1. SnO2Se2Cl8 [C2/c], 119Sn Mössbauer resonance: r2SCAN+rVV10 δIS (Sn, rel. to CaSnO3 or SnO2) 0.54 mm/s, QS(Sn) -0.21 mm/s, electric field gradient (EFG) Vzz at tin nuclei 2.35 ×10²¹ V/m², electric field gradient asymmetry η at the tin nucleus 0.77
2. Cs4Zn2PbSn [Amm2], 119Sn Mössbauer resonance: DFT (r2SCAN) δIS (Sn, rel. to CaSnO3 or SnO2) 2.01 mm/s, QS(Sn) -0.20 mm/s, electric field gradient (EFG) Vzz at tin nuclei 2.20 ×10²¹ V/m², electric field gradient asymmetry η at the tin nucleus 0.68
3. LiCeSn2Br8 [P2/m], 119Sn Mössbauer resonance: DFT (r2SCAN) δIS (Sn, rel. to CaSnO3 or SnO2) 4.18 mm/s, QS(Sn) -0.39 mm/s, electric field gradient (EFG) Vzz at tin nuclei 4.22 ×10²¹ V/m², electric field gradient asymmetry η at the tin nucleus 0.90
4. Rb2SnBr5Cl [I4mm], 119Sn Mössbauer spectrum: r2SCAN+rVV10 δIS (Sn, rel. to CaSnO3 or SnO2) 0.96 mm/s, QS(Sn) 0.01 mm/s, electric field gradient (EFG) Vzz at tin nuclei -0.117 ×10²¹ V/m², electric field gradient asymmetry η at the tin nucleus 0.00
5. Mn2CuSnGe [Pmma], 119Sn Mössbauer spectrum: DFT (r2SCAN) δIS (Sn, rel. to CaSnO3 or SnO2) 1.78 mm/s, QS(Sn) 1.65 mm/s, electric field gradient (EFG) Vzz at tin nuclei -19.7 ×10²¹ V/m², electric field gradient asymmetry η at the tin nucleus 0.24
6. Tl2ZnSnBr6 [R-3], 119Sn Mössbauer resonance: r2SCAN+rVV10 δIS (Sn, rel. to CaSnO3 or SnO2) 4.15 mm/s, QS(Sn) -0.19 mm/s, electric field gradient (EFG) Vzz at tin nuclei 2.27 ×10²¹ V/m², electric field gradient asymmetry η at the tin nucleus 0.00
7. Ca2Au2Sn [P4/mbm], 119Sn Mössbauer spectrum: DFT (r2SCAN) δIS (Sn, rel. to CaSnO3 or SnO2) 2.16 mm/s, QS(Sn) -0.44 mm/s, electric field gradient (EFG) Vzz at tin nuclei 5.33 ×10²¹ V/m², electric field gradient asymmetry η at the tin nucleus 0.00
8. Sr2Ir3Sn [R-3m], 119Sn Mössbauer resonance: DFT (r2SCAN) δIS (Sn, rel. to CaSnO3 or SnO2) 1.51 mm/s, QS(Sn) 0.61 mm/s, electric field gradient (EFG) Vzz at tin nuclei -7.39 ×10²¹ V/m², electric field gradient asymmetry η at the tin nucleus 0.00
9. Hf4CuSnC2 [P-6m2], 119Sn Mössbauer spectrum: DFT (r2SCAN) δIS (Sn, rel. to CaSnO3 or SnO2) 2.00 mm/s, QS(Sn) 2.34 mm/s, electric field gradient (EFG) Vzz at tin nuclei -28.2 ×10²¹ V/m², electric field gradient asymmetry η at the tin nucleus 0.00
10. SnV3Br8 [R-3m], 119Sn Mössbauer resonance: r2SCAN+rVV10 δIS (Sn, rel. to CaSnO3 or SnO2) 4.31 mm/s, QS(Sn) -0.20 mm/s, electric field gradient (EFG) Vzz at tin nuclei 2.44 ×10²¹ V/m², electric field gradient asymmetry η at the tin nucleus 0.00
11. Y2Al2SnSi [Amm2], 119Sn Mössbauer resonance: DFT (r2SCAN) δIS (Sn, rel. to CaSnO3 or SnO2) 1.86 mm/s, QS(Sn) 0.92 mm/s, electric field gradient (EFG) Vzz at tin nuclei 9.68 ×10²¹ V/m², electric field gradient asymmetry η at the tin nucleus 0.98
12. ScMgIrSn [F-43m], 119Sn Mössbauer resonance: DFT (r2SCAN) δIS (Sn, rel. to CaSnO3 or SnO2) 1.27 mm/s, QS(Sn) 0.00 mm/s
13. K3Sn(CO3)(PO4) [P21/m], 119Sn Mössbauer resonance: DFT (r2SCAN) δIS (Sn, rel. to CaSnO3 or SnO2) 3.14 mm/s, QS(Sn) 1.95 mm/s, electric field gradient (EFG) Vzz at tin nuclei -23.5 ×10²¹ V/m², electric field gradient asymmetry η at the tin nucleus 0.08
14. SnVF2 [C2/m], 119Sn Mössbauer resonance: r2SCAN+rVV10 δIS (Sn, rel. to CaSnO3 or SnO2) 2.92 mm/s, QS(Sn) -0.55 mm/s, electric field gradient (EFG) Vzz at tin nuclei 6.56 ×10²¹ V/m², electric field gradient asymmetry η at the tin nucleus 0.25
15. Y5InSn2 [I4/mcm], 119Sn Mössbauer spectrum: DFT (r2SCAN) δIS (Sn, rel. to CaSnO3 or SnO2) 1.82 mm/s, QS(Sn) -0.84 mm/s, electric field gradient (EFG) Vzz at tin nuclei 9.43 ×10²¹ V/m², electric field gradient asymmetry η at the tin nucleus 0.69
16. Mn3Sn [Pmmn], 119Sn Mössbauer resonance: DFT (r2SCAN) δIS (Sn, rel. to CaSnO3 or SnO2) 1.49 mm/s, QS(Sn) 0.30 mm/s, electric field gradient (EFG) Vzz at tin nuclei -3.63 ×10²¹ V/m², electric field gradient asymmetry η at the tin nucleus 0.17
17. RbSnCl3 [Pnma], 119Sn Mössbauer resonance: r2SCAN+rVV10 δIS (Sn, rel. to CaSnO3 or SnO2) 3.87 mm/s, QS(Sn) 1.33 mm/s, electric field gradient (EFG) Vzz at tin nuclei -15.8 ×10²¹ V/m², electric field gradient asymmetry η at the tin nucleus 0.26
18. KNpSnBr6 [P-31c], 119Sn Mössbauer resonance: DFT (r2SCAN) δIS (Sn, rel. to CaSnO3 or SnO2) 4.25 mm/s, QS(Sn) -0.01 mm/s, electric field gradient (EFG) Vzz at tin nuclei 0.104 ×10²¹ V/m², electric field gradient asymmetry η at the tin nucleus 0.00
19. In2GaSn2 [C2/m], 119Sn Mössbauer resonance: DFT (r2SCAN) δIS (Sn, rel. to CaSnO3 or SnO2) 2.81 mm/s, QS(Sn) 0.36 mm/s, electric field gradient (EFG) Vzz at tin nuclei -4.25 ×10²¹ V/m², electric field gradient asymmetry η at the tin nucleus 0.30
20. MgGa3Sn [Pmmn], 119Sn Mössbauer resonance: DFT (r2SCAN) δIS (Sn, rel. to CaSnO3 or SnO2) 2.80 mm/s, QS(Sn) 0.22 mm/s, electric field gradient (EFG) Vzz at tin nuclei -2.60 ×10²¹ V/m², electric field gradient asymmetry η at the tin nucleus 0.08
21. Cs4Mg2PbSn [Amm2], 119Sn Mössbauer resonance: DFT (r2SCAN) δIS (Sn, rel. to CaSnO3 or SnO2) 2.08 mm/s, QS(Sn) -0.32 mm/s, electric field gradient (EFG) Vzz at tin nuclei 3.55 ×10²¹ V/m², electric field gradient asymmetry η at the tin nucleus 0.67
22. BaGa2Sn2 [I4/mmm], 119Sn Mössbauer resonance: DFT (r2SCAN) δIS (Sn, rel. to CaSnO3 or SnO2) 1.98 mm/s, QS(Sn) -0.33 mm/s, electric field gradient (EFG) Vzz at tin nuclei 3.95 ×10²¹ V/m², electric field gradient asymmetry η at the tin nucleus 0.00
23. RhSnIrO6 [P42nm], 119Sn Mössbauer resonance: DFT (r2SCAN) δIS (Sn, rel. to CaSnO3 or SnO2) 0.27 mm/s, QS(Sn) -0.69 mm/s, electric field gradient (EFG) Vzz at tin nuclei 8.13 ×10²¹ V/m², electric field gradient asymmetry η at the tin nucleus 0.36
24. Tl2SnS3 [C2/m], 119Sn Mössbauer resonance: r2SCAN+rVV10 δIS (Sn, rel. to CaSnO3 or SnO2) 1.35 mm/s, QS(Sn) 0.71 mm/s, electric field gradient (EFG) Vzz at tin nuclei -7.47 ×10²¹ V/m², electric field gradient asymmetry η at the tin nucleus 0.95
25. LaMg2Pd2Sn2 [R-3m], 119Sn Mössbauer resonance: DFT (r2SCAN) δIS (Sn, rel. to CaSnO3 or SnO2) 1.79 mm/s, QS(Sn) -0.13 mm/s, electric field gradient (EFG) Vzz at tin nuclei 1.55 ×10²¹ V/m², electric field gradient asymmetry η at the tin nucleus 0.00
26. VRh6Sn [P4/mmm], 119Sn Mössbauer spectrum: DFT (r2SCAN) δIS (Sn, rel. to CaSnO3 or SnO2) 1.46 mm/s, QS(Sn) -0.29 mm/s, electric field gradient (EFG) Vzz at tin nuclei 3.49 ×10²¹ V/m², electric field gradient asymmetry η at the tin nucleus 0.00
27. Sc6SnBi2Te3 [C2/m], 119Sn Mössbauer resonance: r2SCAN+rVV10 δIS (Sn, rel. to CaSnO3 or SnO2) 1.88 mm/s, QS(Sn) 0.06 mm/s, electric field gradient (EFG) Vzz at tin nuclei -0.77 ×10²¹ V/m², electric field gradient asymmetry η at the tin nucleus 0.10
28. CsMn2SnBr8 [P-3], 119Sn Mössbauer spectrum: r2SCAN+rVV10 δIS (Sn, rel. to CaSnO3 or SnO2) 2.96 mm/s, QS(Sn) 0.05 mm/s, electric field gradient (EFG) Vzz at tin nuclei -0.59 ×10²¹ V/m², electric field gradient asymmetry η at the tin nucleus 0.00
29. Ti2TaSn [Cmcm], 119Sn Mössbauer spectrum: DFT (r2SCAN) δIS (Sn, rel. to CaSnO3 or SnO2) 1.47 mm/s, QS(Sn) 0.14 mm/s, electric field gradient (EFG) Vzz at tin nuclei -1.54 ×10²¹ V/m², electric field gradient asymmetry η at the tin nucleus 0.72
30. TlCr2SnO8 [C2/m], 119Sn Mössbauer resonance: DFT (r2SCAN) δIS (Sn, rel. to CaSnO3 or SnO2) 0.17 mm/s, QS(Sn) -0.13 mm/s, electric field gradient (EFG) Vzz at tin nuclei 1.57 ×10²¹ V/m², electric field gradient asymmetry η at the tin nucleus 0.21
31. LaCoSn2Bi [P4/mmm], 119Sn Mössbauer resonance: r2SCAN+rVV10 δIS (Sn, rel. to CaSnO3 or SnO2) 2.34 mm/s, QS(Sn) 3.57 mm/s, electric field gradient (EFG) Vzz at tin nuclei -41.0 ×10²¹ V/m², electric field gradient asymmetry η at the tin nucleus 0.55
32. Pt6SnBi [P4/mmm], 119Sn Mössbauer resonance: DFT (r2SCAN) δIS (Sn, rel. to CaSnO3 or SnO2) 1.33 mm/s, QS(Sn) 0.26 mm/s, electric field gradient (EFG) Vzz at tin nuclei -3.19 ×10²¹ V/m², electric field gradient asymmetry η at the tin nucleus 0.00